tetragonal Zr4RhGa in I422; r²SCAN; ΔE_f: -0.56 eV atom⁻¹
tetragonal Zr2AuZn in P4/mmm; mBEEF; ΔE_f: -0.47 eV atom⁻¹
Cu2Al in P-3m1; PET-OMAD-S (machine-learned potential); ΔE_f: -0.20 eV atom⁻¹; vs lab value: Cu2Al (γ): formation enthalpy = -68.9 kJ/mol
orthorhombic In2B3N2Sb3 in Imm2; r²SCAN; ΔE_f: 0.47 eV atom⁻¹
trigonal Hf2WC3 in P-3m1; RPA@r2SCAN; ΔE_f: -0.70 eV atom⁻¹
rhombohedral InGa2Al2Sb5 in R3m; PET-OMat-S (machine-learned potential); ΔE_f: -0.12 eV atom⁻¹
tetragonal BaCaZn in I4mm; rMS-RPBEl; ΔE_f: -0.10 eV atom⁻¹
triclinic V2O2IBr3 in P1; HSE (remark: doubtful: it includes the strain energy of another functional's geometry); ΔE_f: -1.62 eV atom⁻¹
rhombohedral MgVCl6 in R-3; GGA-PBEsol; ΔE_f: -1.39 eV atom⁻¹
ScTaAl4 in F-43m; DFT-LDA (remark: doubtful: it includes the strain energy of another functional's geometry); ΔE_f: -0.37 eV atom⁻¹
monoclinic Pb4O2SBr2 in C2/m; GGA-PBEsol; ΔE_f: -1.02 eV atom⁻¹
orthorhombic CdSnAsSb in I212121; GGA-PBEsol; ΔE_f: -0.02 eV atom⁻¹
NiAs-type CoS; DFT-LDA; ΔE_f: -0.56 eV atom⁻¹; vs lab value: formation enthalpy = -19.8 kcal/mol (β, 298 K)
tetragonal Sc3CoPd2 in P4/mmm; GGA-PBEsol; ΔE_f: -0.72 eV atom⁻¹
Rb2CrH5 in P4/mmm; r2SCAN+rVV10 (remark: not the ground state); ΔE_f: -0.24 eV atom⁻¹
tetragonal Mg2GeO4 in I-42m; HSE; ΔE_f: -2.33 eV atom⁻¹
full-Heusler TiFe2Ge; GGA-PBEsol; ΔE_f: -0.58 eV atom⁻¹
rhombohedral CsLaSeTe in R3m; GGA-PBEsol; ΔE_f: -1.62 eV atom⁻¹
Pt2CuGa in I4/mmm; DFT-LDA (remark: doubtful: it includes the strain energy of another functional's geometry); ΔE_f: -0.49 eV atom⁻¹
orthorhombic TiTa2Ge2Si4 in C222; GGA-PBEsol; ΔE_f: -0.54 eV atom⁻¹
monoclinic Au2ZnSnSTe3 in Cm; HSE (remark: doubtful: it includes the strain energy of another functional's geometry); ΔE_f: -0.23 eV atom⁻¹
tetragonal B2CS in I-42d; SevenNet-l3i5 (machine-learned potential); ΔE_f: -0.24 eV atom⁻¹
W2Nb in Cmmm; HSE (remark: doubtful: it includes the strain energy of another functional's geometry); ΔE_f: -0.05 eV atom⁻¹
orthorhombic InAl2Sb3 in Imm2; r²SCAN; ΔE_f: -0.26 eV atom⁻¹